Q: What does ωB97M-V/SMD//B3LYP-D4 give for the aqueous cleavage of the B-O bond of [BF3-OH]⁻ by HF with H3O⁺ (3 further explicit waters, etchant at 1 mol/L, its parts already together, direct path with no adduct) (remark: this method missed its lab check)?
A: The gas-phase electronic component of the free-energy barrier at 25 °C is 77.7 kJ/mol, the implicit solvation term in ΔG‡ (25 °C) is 17.6 kJ/mol, the ΔZPE‡ at 25 °C is -7.7 kJ/mol, the thermal enthalpy term in the activation free energy at 25 °C is 5.8 kJ/mol and the −TΔ‡S (25 °C) is -12.3 kJ/mol.

Q: What does HSE give for the B-B pair (BC–BC) in 3C-SiC [F-43m] (3C polytype, charge +1, spin 1/2, about Cs symmetry, nucleus: C with 4 Si at 1.84 to 1.91 Å, 3.14 Å from the atom with the most spin) (remark: probably depends on the cell's size)?
A: The isotropic ¹³C hyperfine coupling constant is 4.24 MHz, the axial component b of the carbon-13 hyperfine tensor (A∥ = a + 2b) is 4.53 MHz, the spin-up minus spin-down electron count in the atom's Voronoi cell is 0.036 electrons, the site-projected net spin of s character (PAW sphere) is 0.001 electrons and the p-orbital spin population in the atom's PAW sphere is 0.023 electrons.

Q: What does HISS give for Bi on Si's site next to Sb on Si's site in diamond cubic Si [Fd-3m] (net spin 1 μB at charge +1 and 0 μB at charge 0) (remark: it has rearranged away from the named sites; the pair isn't bound at some charges; such values missed their lab check)?
A: The vertical optical ionization energy, electron to the conduction band, initial charge state 0 is 0.76 eV and the photon energy of vertical emission on hole capture at charge 0, if radiative is 0.66 eV.

Q: What does RPBE//r²SCAN+rVV10 give for the reaction O-H* + Al(acac)3 → O-Al(acac)2* + Hacac (first ligand exchange) on hydroxylated α-phase Al2O3(0001) at 15.3 bridging OH per nm² (1.37 nm² cell) (remark: r2SCAN+rVV10 missed its lab check on barriers; a higher saddle may lie on the way; crowded by its periodic images; other bonds change too)?
A: The ΔE‡ relative to the adsorbed reactants is 1.29 eV, the barrier height measured from the separated reactants is 2.87 eV and the Ea,rev (from adsorbed products) is 0.13 eV.

Task: estimate the BEEF-vdW on rev-vdW-DF2 geometries result for an ordered monolayer of the carboxylic acid C12H24O3 (R-COOH → RCOO* + ½ H2, R = 11-hydroxyundecyl) on clean Ag(111) (5.56 molecules per nm², 2 per cell) (remark: not checked against measurements).
Answer: ΔE_rxn per molecule (vs uncoated surface + gas, negative if favourable) -0.63 eV and substrate work function before coating 4.65 eV

Q: What does r²SCAN+rVV10 give for polar orthorhombic (Pca21) Hf0.5Zr0.5O2 with Sr on 6.25% of the cation sites and compensating vacancies on 3.12% of the O sites ((111) film at 0% biaxial strain, one quasi-random Hf15Zr15Sr2O62 cell, uniform polarization reversal with oxygen crossing the cation planes, through Pbcm) (remark: not checked against measurements)?
A: The ferroelectric switching barrier is 132.8 meV per formula unit, the total energy change on polarization reversal with the dopant configuration frozen is 0.6 meV per formula unit, the half the switched polarization along c is 62.2 μC/cm2 and the out-of-plane spontaneous polarization is 36.1 μC/cm2.

Q: What does TASK give for B_C at a C dangling-bond site backed by three Si atoms near the SiO2/4H-SiC{0001} interface (1.0 Å into the 4H-SiC from interface 2, the C face, (000-1), of 4H-SiC against SiO2) (remark: one site in one model; the same calculation in HSE06 missed its lab check)?
A: The Fermi level above the 4H-SiC VBM at which charge states +1 and 0 have equal formation energy is 0.00 eV and the Fermi level above the 4H-SiC VBM at which charge states 0 and -1 have equal formation energy is 1.89 eV.

Q: What does r²SCAN-D4//ωB97X-D3(BJ) give for the gas-phase dissociation S(OEt)2 → S(OEt) + OEt (remark: not checked against measurements; a structure keeps a stray imaginary mode)?
A: The energy required to break the bond at T = 0 K is 2.47 eV.

Task: estimate the r²SCAN result for Sn migration by the vacancy mechanism in Ti2AlC [P63/mmc] (on Al's site, paired with a vacancy of Al).
Answer: Q_Bader(Sn), lowest-energy state -1.31 e, m_Sn, lowest-energy state 0 Bohr magnetons, relaxation volume Ω_rel of the lowest-energy state 3.6 Å³, shortest Sn-Ti distance in the lowest-energy state 2.86 Å and shortest Sn-Al distance in the lowest-energy state 3.10 Å

Q: What does r²SCAN give for an ordered alloy with As substituting for 1 of 16 Mo atoms in Mo [Im-3m] (neutral Mo15As cell of symmetry Pm-3m, in tension along [100], other stresses relaxed)?
A: The bond length d of the most stretched Mo–Mo pair at a tensile strain of 12.5% is 3.577 Å, the bond length d of the most stretched Mo–Mo pair at a tensile strain of 13.4% is 3.607 Å, the bond length d of the most stretched Mo–Mo pair at a tensile strain of 15% is 3.658 Å and the bond length d of the most stretched Mo–Mo pair at a tensile strain of 17.5% is 3.704 Å.

Task: estimate the r²SCAN result for CoAl [Pm-3m] (in tension along [221], other stresses relaxed) (remark: run without spin, though a magnetic state lies lower at the highest stress).
Answer: volumetric strain at a tensile strain of 1% 0.6 %, volumetric strain at a tensile strain of 2.5% 1.6 %, volumetric strain at a tensile strain of 5% 3.2 %, volumetric strain at a tensile strain of 7.5% 4.8 %, volumetric strain at a tensile strain of 10% 6.3 % and volumetric strain at a tensile strain of 12.5% 8.0 %

Q: What does r²SCAN+rVV10 give for the band of the skeletal bend at C bonded to three C and Ru (the higher in wavenumber of 2 such; 2 modes per cell) at the reacting site after the step Ru(EtCp)2 → C14H17Ru* + H* (Ru(EtCp)2 dissociates at a C-H bond of an ethyl's CH3) on clean Ir(111) (1.0 nm² cell) (remark: such values missed their lab check in r2SCAN+rVV10; the product may have lower forms)?
A: The harmonic freq. (intensity-weighted avg.) is 675 cm⁻¹.

Q: What does GGA-PBEsol give for the aluminum impurity atom on the (111) facet of Rh [Fm-3m] (unreconstructed, with the B step (close-packed, with a triangular microfacet), on the vicinal (332) surface with terraces 12.3 Å wide, one Al per 8.0 Å of step, with Al attached to the step as an adatom)?
A: The vertical position with respect to the bulk-terminated step edge (positive upward) is -0.23 Å, the lateral offset from the unrelaxed step edge toward the lower terrace is 2.13 Å and the shortest aluminum-rhodium distance is 2.43 Å.

Task: estimate the LAK on r²SCAN geometries result for a Zn atom (bonded to 3 O and 1 H; to 4 O without the defect; 1.73 Å from the defect) at an O vacancy holding one H (charge +1; as H on metal; the missing O was bonded to 1 In and 3 Zn; nearest metals Zn at 2.1 Å, Zn at 2.2 Å, Zn at 2.4 Å, In at 2.4 Å and Zn at 3.1 Å) in amorphous indium-zinc oxide (1:5 In:Zn) (remark: such values missed their lab check; a learned potential made the glass).
Answer: C_Q(⁶⁷Zn) 14.3 MHz

Q: What does LAK on r²SCAN geometries give for a Ga atom (with a share of the trapped electrons; neighbours O at 1.90, 1.93 and 1.95 Å; nearest metal Ga at 2.41 Å; 3.92 Å from the defect) at interstitial H (charge -1; as a hydroxyl; nearest metals Zn at 2.5 Å, Ga at 2.5 Å, Ga at 2.6 Å, Ga at 2.6 Å and Ga at 2.8 Å) in amorphous gallium-zinc oxide (5:1 Ga:Zn) (remark: such values missed their lab check; a learned potential made the glass; metals trap two of the electrons)?
A: The ⁷¹Ga C_Q is -30.2 MHz and the EFG asymmetry parameter η is 0.26.

Q: What does HSE give for the Al-Sb pair (AlSn–SbSn) in tetragonal rutile SnO2 (charge +1, spin 1/2, about C1 symmetry, nucleus: O with 1 Al at 2.12 Å and 2 Sn at 2.22 Å, with the most spin)?
A: The oxygen-17 hyperfine interaction tensor eigenvalue closest to zero is 76.7 MHz, the intermediate-magnitude principal value of the ¹⁷O hyperfine tensor is 78.6 MHz, the principal component of A(¹⁷O) with the largest absolute value is -312 MHz and the core contribution to the ¹⁷O Fermi contact term is 113 MHz.

Task: estimate the LAK on r²SCAN geometries result for an O atom (bonded to 3 In at 2.04 to 2.14 Å) in amorphous In-Ga oxide (In:Ga = 2:1) (defect-free, quenched sample 6) (remark: such values missed their lab check; a learned potential made the glass).
Answer: ¹⁷O quadrupole coupling constant (C_Q) 5.49 MHz

Q: What does harmonic transition-state theory on rev-vdW-DF2 give for the reaction Cu(hfac)2* → Cu(CF3C(O)CC(CF3)O)(hfac)* + H* on Al/Cu-terminated θ-CuAl2(101) (hfac: hexafluoroacetylacetonate) (remark: this method missed its lab check on barriers; the surface itself rearranges; the barrier may be far too high, as the path may not begin at the reactant's lowest pose; it probably has a faster way to split)?
A: The log10(k_rev/s⁻¹) at 300 °C, per site at unit coverages is 5.4 and the log10 of the reactive sticking probability at 300 °C is 0.0.

Q: What does HSE give for an N dangling bond (two Si back-bonds) with O at the N site, near the polar-face Si3N4/GaN interface (2.5 Å into the amorphous Si3N4 from interface 2, the N face, (000-1), of GaN against Si3N4) (remark: one site in one model; the glass itself may hold the carrier; its depth differs with its charge; this method missed its lab check)?
A: The defect transition level (+1/0) above EV of GaN is 0.80 eV.

Q: What does DFT-LDA give for a 4-layer stack of GaSe in AbbA CaaC AccA CaaC stacking (sites lettered from the bottom, anions in capitals) (remark: not checked against measurements)?
A: The difference in mean electrostatic potential at the atomic sites (layer 2 minus layer 1, counted from the bottom) is 42.1 mV, the difference in mean electrostatic potential at the atomic sites (layer 3 minus layer 2, counted from the bottom) is -1.0 mV and the difference in mean electrostatic potential at the atomic sites (layer 4 minus layer 3, counted from the bottom) is -10.3 mV.

Task: estimate the HSE06 ΔSCF on r²SCAN geometries result for an In atom (with a share of the trapped electrons; neighbours O at 2.08, 2.18 and 2.22 Å; nearest metal Zn at 2.97 Å; 5.04 Å from the defect) at an O vacancy holding one H (charge -1; as H on metal; the missing O was bonded to 1 In and 2 Zn; nearest metals Zn at 1.7 Å, Zn at 1.9 Å, In at 2.1 Å, Zn at 3.3 Å and Zn at 3.5 Å) in amorphous indium-zinc oxide (1:1 In:Zn) (remark: not checked against measurements; a learned potential made the glass; it may ionize in a larger cell; metals trap two of the electrons, and in HSE06 such forms are almost never as stable as charge +1; without the cell's charged background, about 0.2 eV higher per unit of positive charge).
Answer: XPS chemical shift ΔEb of the In 3d level relative to its mean in the defect-free film -0.95 eV

Q: What does RPBE//rev-vdW-DF2 give for SiI2 on Si-precovered (11.8 nm⁻²), Si-terminated Mo3Si(110) (1.35 nm² cell) (remark: the same calculation in rev-vdW-DF2 missed its lab check on clean surfaces; the surface itself rearranges; an adsorbed state may be short-lived)?
A: The adsorption energy, with more negative values meaning stronger binding is -1.37 eV and the change in adsorbate binding energy from the clean surface (positive = weakened, negative = strengthened) is 0.45 eV.

Q: What does r²SCAN+rVV10//rev-vdW-DF2 give for the reaction Al(C2H5)2(EtCp)* → Al(C2H5)2* + (EtCp)* on Al-terminated NiAl(100) (remark: the same calculation in rev-vdW-DF2 missed its lab check; an adsorbate's ring lies on the surface, and has nearly left its metal)?
A: The ETS − EIS, with the adsorbed reactant as initial state is 0.61 eV.

Task: estimate the HSE06 on r²SCAN geometries result for cubic BN (F-43m) with C on 6.25% of the B sites (5.3×10²¹ cm⁻³) (periodic array of neutral dopants, at the undoped r2SCAN lattice, site symmetry 3m, no spin-orbit coupling) (remark: not checked against measurements; the valence band edge is ill-defined).
Answer: energy of the lowest minority-spin VBM-derived level relative to the undoped VBM -1.313 eV, lowest Ev sublevel spectral weight (minority spin) 9 %, doping-induced shift of the second-lowest level of the split valence band edge (minority spin) -0.139 eV, minority-spin spectral weight of the second-lowest level of the split valence band edge 64 %, shift of the third-lowest sublevel of the split valence band maximum upon doping, minority-spin channel 0.795 eV and spectral weight of the third-lowest level into which the valence band edge splits, minority spin 23 %

Task: estimate the HSE06 on r²SCAN+rVV10 geometries result for a free-standing (010) film of 2 cation layers cut from polar orthorhombic (Pca21) Hf0.5Zr0.5O2 (polar axis c, Hf and Zr in alternate planes, bare) (remark: this method missed its lab check; it may have no barrier to the lower form; only metastable; the k-mesh can miss a band edge).
Answer: ionization energy from the bulk VBM averaged over both surfaces 8.02 eV

Q: What does GGA-PBEsol give for polar orthorhombic (Pca21) Hf0.5Zr0.5O2 with Sn on 6.25% of the cation sites (clamped to the polar phase's (111) plane at +2% biaxial strain, in its own lowest orientation, one quasi-random Hf15Zr15Sn2O64 cell) (remark: not checked against measurements)?
A: The calculated Eg (counting any defect levels) is 3.6 eV.

Task: estimate the HSE result for the Ga-N pair (GaZn–NO) in wurtzite ZnO [P63mc] (charge +1, spin 1/2, about Cs symmetry, nucleus: Zn with 3 O at 1.96 to 1.99 Å and 1 N at 2.00 Å, 2.0 Å from the atom with the most spin, mean of 2 alike).
Answer: ⁶⁷Zn quadrupolar coupling constant CQ 7.86 MHz, EFG asymmetry parameter η 0.78, spin-up minus spin-down electron count in the atom's Voronoi cell 0.018 electrons, site-projected net spin of s character (PAW sphere) -0.004 electrons and integrated d spin density inside the atomic PAW sphere 0.021 electrons

Q: What does r²SCAN-D4/SMD//B3LYP-D4 give for H3PO4-promoted aqueous hydrolysis of the Si-H bond of the native-oxide-on-silicon model cluster Si(OSiH3)2(SiH3)-H (3 further explicit waters, etchant at 1 mol/L, associative path) (remark: this method missed its lab check; the change with temperature is unreliable)?
A: The log₁₀(k_TST/s⁻¹) per bond (80 °C, [etchant] = 1 M) is -0.8 and the log₁₀(k_TST/s⁻¹) per bond (160 °C, [etchant] = 1 M) is -0.4.

Q: What does HSE give for an interfacial Ge dangling bond (Si₂Ge back-bonds) at SiO2 on unstrained Si0.5Ge0.5(001) (0.5 Å into the Si0.5Ge0.5 from interface 2, total charge 0, reaction: Ge-H → H in one of that atom's back bonds) (remark: one path at one site in one model; the products have a lower arrangement; this method missed its lab check)?
A: The Ea,rev is 0.07 eV and the reaction energy, ΔE is 1.41 eV.

Task: estimate the r²SCAN result for a Ga atom (bonded to 4 O; 3.19 Å from the defect) at an O vacancy holding one H (charge +1; as H on metal; the missing O was bonded to 3 Ga; nearest metals Ga at 1.8 Å, Ga at 2.1 Å, Ga at 2.4 Å, Ga at 3.2 Å and Ga at 3.5 Å) in non-crystalline Ga2O3 (remark: such values missed their lab check; a learned potential made the glass).
Answer: ⁷¹Ga C_Q 15.7 MHz and EFG asymmetry parameter η 0.05

Q: What does RPBE on r²SCAN geometries give for In on Ti's site in amorphous TiB2 (mean over sites) (remark: not checked against measurements; a learned potential made the glass)?
A: The substitutional defect formation energy (bulk In and bulk Ti reservoirs) is 3.90 eV.

Task: estimate the r²SCAN+rVV10 result for the reaction GeH3SiH3(g) → GeH2SiH3* + H* (dissociative adsorption; GeH2SiH3 goes to the Ge rest atom and H to the Ge adatom) at an adatom and the nearest rest atom (bare Ge and bare Ge) on clean Ge(111)-2×2 adatom surface (1.66 nm² cell) (remark: not checked against measurements).
Answer: adsorption energy of the reactant before it reacts (negative values mean binding) -0.37 eV and reaction energy relative to the separated reactants -1.23 eV